Computed values

## ZnTiO3 (Cmc21), (010) surface, 6.8 Å film
HSE06 results
calculated direct band gap: 3.967 eV
experiment: bulk ZnTiO3 (R-3): band gap 3.1 eV